DFT results

crystal & space group & system & method & remark & result & experiment \\
\hline
AuAl & P63/mcm & - & DFT-r2SCAN & - & density of states within about 0.4 eV of the Fermi energy 0.193 states/eV per atom & - \\
Nb$_2$W$_2$S$_7$Te & No. 156 & Ta substituting for W (TaW) (site 2 of 2), 1/6 substitution & HSE06+D3(BJ) & - & ΔE$_{sub}$ -1.17 eV & - \\
Li2O & Pnma & (010) surface, 9.3 Å film & optB88-vdW & - & computed VBM–CBM gap 2.36 eV & bulk Li2O (Fm-3m): band gap = 8.0 eV (single crystal) \\
La$_4$AuAg$_2$Ga(10$\bar{1}$0) surface & No. 166 & t$_{film}$ = 6.1 Å & SG4 & - & density of states within about 0.2 eV of the Fermi energy 0.863 states/eV per atom & - \\
Zr$_3$NbC$_2$N$_2$ & No. 187 & - & DFT-PBEsol & - & min. optical phonon freq. at Γ (imag. as negative) 121.0 cm⁻¹ & - \\
Na2ZnGe2Se6 & Fmmm & As substituting for Se (2-fold site), 1 in 24 & DD-r2SCANH & - & computed widest band gap in the vicinity of the Fermi level 1.715 eV; computed E$_{gap}$ (HOMO-LUMO) 1.715 eV; net spin magnetisation per cell 1 Bohr magnetons; maximum atom-resolved spin moment 0.398 Bohr magnetons & undoped Na2ZnGe2Se6 (tetragonal): band gap = 2.36 eV \\
AuGa & No. 62 & Si substituting for Ga (SiGa), 6.25% Si doping & DFT-r2SCAN & - & density of states within about 0.4 eV of the Fermi energy 0.263 states/eV per atom & - \\
Ir$_3$Cu$_2$(10$\bar{1}$1) surface & No. 166 & t$_{film}$ = 4.6 Å & DFT-PBEsol & doubtful: the cells may differ in a second way, such as a distortion that only some of them made, so their differences needn't come from the stated change & density of states within about 0.2 eV of the Fermi energy 1.351 states/eV per atom & - \\
Ru3Co2Ni & P3m1 & - & DFT-PBEsol & - & computed VBM–CBM gap 0.00 eV & - \\
Mg$_5$Zn$_2$In & No. 69 & neutral Zn on the In site (ZnIn), supercell of 32 atoms & DFT-r2SCAN & - & density of states within about 0.4 eV of the Fermi energy 0.358 states/eV per atom & - \\
Sc5MnCu4 & P4/mmm & - & DFT-r2SCAN & - & lattice parameter a 3.225 angstrom; c 16.71 angstrom; D$_{calc}$ 5.103 g/cm3; mean NN distance 2.813 angstrom; separation of the closest pair of atoms 2.793 angstrom & - \\
Ti$_3$Se$_4$(010) surface & No. 12 & t$_{film}$ = 5.2 Å & optB88-vdW & - & work function Φ 4.83 eV & - \\
Mo$_2$Se$_3$Te & No. 6 & two-dimensional crystal, number of layers: 2 & rVV10 & - & cleavage energy 0.45 J m⁻² & - \\
KNaBi$_2$Ti$_4$O$_{12}$ & No. 38 & Ge substituting for Bi (GeBi) (site 2 of 2), 1/4 substitution & DFT-r2SCAN & doubtful: two programs disagree under PBEsol & c 8.680 angstrom & - \\
In$_2$Al$_2$AsSb$_3$ & No. 156 & - & MACE-MPA-0 (machine-learned potential) & - & arithmetic mean of the Voigt and Reuss shear moduli 21.48 GPa; Young's modulus (Voigt–Reuss–Hill average) 55.92 GPa; C11 74.49 GPa; C12 35.68 GPa; C13 26.44 GPa; C33 97.64 GPa & - \\
MgAg$_3$ZnGa & No. 11 & - & DFT-r2SCAN & - & density of states within about 0.4 eV of the Fermi energy 0.262 states/eV per atom & - \\